Computed values

DFT-PBE run on Ge2SiC (R3m), at 6 GPa finished: atomic volume = 15.2 Å³ per atom